First-principles data

With r2SCAN+rVV10, we obtain for rhombohedral BaB2H6 (R3m, rhombohedral) an effective hole mass parallel to the ab plane of 7.8 m_0 and a hole effective mass along the c axis of 0.56 m_0.

With r²SCAN, we obtain for hexagonal GaCdGd (P-62m, hexagonal) an elastic stiffness C11 of 131 GPa, an elastic stiffness C12 of 36.0 GPa, an elastic stiffness C13 of 47.8 GPa, an elastic stiffness C33 of 123 GPa and an elastic stiffness C44 of 63.1 GPa.